crystal & space group & functional & result \\
\hline
orthorhombic LaNi$_{2}$SnN & Cmcm & r2SCAN & average Bader volume of La 19.6 Å^3; average Bader volume of Ni 14.3 Å^3; average Bader volume of Sn 21.2 Å^3; average Bader volume of N 12.4 Å^3 \\
hexagonal antiperovskite Ba3SbN & P63/mmc & r2SCAN+rVV10 & average Bader volume of Ba 29.0 Å^3; average Bader volume of Sb 58.3 Å^3; average Bader volume of N 17.4 Å^3 \\
orthorhombic CsSr$_{2}$TaO$_{5}$ & Immm & r2SCAN & average Bader volume of Cs 30.6 Å^3; average Bader volume of Sr 17.0 Å^3; average Bader volume of Ta 9.0 Å^3; average Bader volume of O 15.0 Å^3 \\
Mg6Se5S & C2/m & r2SCAN & average Bader volume of Mg 6.0 Å^3; average Bader volume of Se 34.5 Å^3; average Bader volume of S 31.6 Å^3 \\
orthorhombic Zr$_{6}$Fe$_{2}$Al & Immm & r2SCAN & average Bader volume of Zr 19.0 Å^3; average Bader volume of Fe 21.1 Å^3; average Bader volume of Al 24.7 Å^3 \\
monoclinic Ti$_{6}$NiPd$_{5}$ & C2/m & r2SCAN & average Bader volume of Ti 10.7 Å^3; average Bader volume of Ni 16.4 Å^3; average Bader volume of Pd 20.0 Å^3 \\
rhombohedral KTl$_{3}$(CO$_{3}$)$_{4}$ & R32 & r2SCAN & average Bader volume of K 18.7 Å^3; average Bader volume of Tl 20.4 Å^3; average Bader volume of C 3.6 Å^3; average Bader volume of O 15.3 Å^3 \\
cubic Mg$_{6}$TiO$_{8}$ & Fm-3m & r2SCAN & average Bader volume of Mg 4.6 Å^3; average Bader volume of Ti 6.4 Å^3; average Bader volume of O 14.5 Å^3 \\
rhombohedral K$_{6}$Be$_{4}$O(CO$_{3}$)$_{6}$ & R-3 & r2SCAN & average Bader volume of K 20.4 Å^3; average Bader volume of Be 1.4 Å^3; average Bader volume of C 3.4 Å^3; average Bader volume of O 16.8 Å^3 \\
orthorhombic UO$_{2}$Br$_{2}$ & Pnma & r2SCAN & average Bader volume of U 16.4 Å^3; average Bader volume of O 16.6 Å^3; average Bader volume of Br 34.2 Å^3 \\
monoclinic K$_{2}$InCrBr$_{6}$ & P2$_{1}$/c & r2SCAN+U+rVV10 & average Bader volume of K 22.1 Å^3; average Bader volume of In 26.1 Å^3; average Bader volume of Cr 10.6 Å^3; average Bader volume of Br 38.2 Å^3 \\
Y4Sn2Ge & C2/m & r2SCAN & average Bader volume of Y 18.9 Å^3; average Bader volume of Sn 41.3 Å^3; average Bader volume of Ge 36.0 Å^3 \\